Computed values

At the rev-vdW-DF2 level, CH$_3$C(CH$_3$)O on Mo(110) (remark: this method missed its lab check on binding energies) shows a harmonic free energy of adsorption at 10 Pa (200 °C) of -0.54 eV, a harmonic free energy of adsorption at 10 Pa (300 °C) of -0.26 eV and a harmonic free energy of adsorption at 10 Pa (400 °C) of 0.02 eV.
At the optB88-vdW//rev-vdW-DF2 level, CH$_3$NC(CH$_3$)NCH$_2$ on Ru(10$\bar{1}$1) (remark: the same calculation in rev-vdW-DF2 missed its lab check on binding energies) shows a harmonic free energy of adsorption at 10 Pa (200 °C) of -2.25 eV, a harmonic free energy of adsorption at 10 Pa (300 °C) of -1.95 eV and a harmonic free energy of adsorption at 10 Pa (400 °C) of -1.66 eV.
According to r²SCAN+rVV10//rev-vdW-DF2, atomic Cl adsorbed on Mo/Si-terminated tetragonal MoSi2(110) (remark: the same calculation in rev-vdW-DF2 missed its lab check on binding energies) has a harmonic free energy of adsorption at 10 Pa (200 °C) of -2.78 eV, a harmonic free energy of adsorption at 10 Pa (300 °C) of -2.58 eV and a harmonic free energy of adsorption at 10 Pa (400 °C) of -2.38 eV.
At the optB88-vdW//rev-vdW-DF2 level, cyclo-C(CH$_2$CH$_3$)CH$_2$CH$_2$CH$_2$CH adsorbed on Rh(111) (remark: the same calculation in rev-vdW-DF2 missed its lab check on binding energies) shows a harmonic free energy of adsorption at 10 Pa (200 °C) of -0.12 eV, a harmonic free energy of adsorption at 10 Pa (300 °C) of 0.16 eV and a harmonic free energy of adsorption at 10 Pa (400 °C) of 0.44 eV.
At the rev-vdW-DF2 level, CH$_3$CH$_2$CH$_2$CH$_3$ on Ir(211) (remark: this method missed its lab check on binding energies) shows a harmonic free energy of adsorption at 10 Pa (200 °C) of 0.40 eV, a harmonic free energy of adsorption at 10 Pa (300 °C) of 0.63 eV and a harmonic free energy of adsorption at 10 Pa (400 °C) of 0.86 eV.
According to optB88-vdW//rev-vdW-DF2, MoOCl3 adsorbed on Si-terminated Mo3Si(110) (remark: the same calculation in rev-vdW-DF2 missed its lab check on binding energies) has a harmonic free energy of adsorption at 10 Pa (200 °C) of -1.59 eV, a harmonic free energy of adsorption at 10 Pa (300 °C) of -1.27 eV and a harmonic free energy of adsorption at 10 Pa (400 °C) of -0.95 eV.
According to rev-vdW-DF2, Hacac adsorbed on Ni/Si-terminated NiSi(111) (Hacac: acetylacetone (enol)) (remark: this method missed its lab check on binding energies) has a harmonic free energy of adsorption at 10 Pa (200 °C) of -0.16 eV, a harmonic free energy of adsorption at 10 Pa (300 °C) of 0.16 eV and a harmonic free energy of adsorption at 10 Pa (400 °C) of 0.47 eV.
At the r²SCAN+rVV10//rev-vdW-DF2 level, HBr adsorbed on the Si-terminated C54 TiSi$_2$(111) surface (remark: the same calculation in rev-vdW-DF2 missed its lab check on binding energies) shows a harmonic free energy of adsorption at 10 Pa (200 °C) of 0.75 eV, a harmonic free energy of adsorption at 10 Pa (300 °C) of 0.95 eV and a harmonic free energy of adsorption at 10 Pa (400 °C) of 1.15 eV.
According to optB88-vdW//rev-vdW-DF2, SiH3I adsorbed on Si-terminated ZrSi2(021) (axes c < a < b) (remark: the same calculation in rev-vdW-DF2 missed its lab check on binding energies) has a harmonic free energy of adsorption at 10 Pa (200 °C) of 0.63 eV, a harmonic free energy of adsorption at 10 Pa (300 °C) of 0.88 eV and a harmonic free energy of adsorption at 10 Pa (400 °C) of 1.12 eV.